DFT results

- La on Hf's site in a stack of monoclinic HfO2(010) between TiN(001) electrodes with 3.7 more O per nm², 2.8 Å from the electrode's outer plane at interface 1, at a site bonded to 6 O, 9.4×10¹³ per cm²: DFT (PBEsol) (remark: one site in one model; not checked against measurements) ΔE_form (Fermi level of the electrode, dhcp La and hcp Hf reference phases) 0.25 eV